{"compound": "RbLiO", "space_group": "P4/nmm, tetragonal", "method": "DFT (PBEsol)", "Voigt–Reuss–Hill shear modulus [GPa]": 12.35, "VRH Young's modulus [GPa]": 27.84, "elastic stiffness c11 [GPa]": 77.91, "elastic stiffness c12 [GPa]": 5.25, "elastic stiffness c13 [GPa]": 4.80, "elastic stiffness c33 [GPa]": 3.87}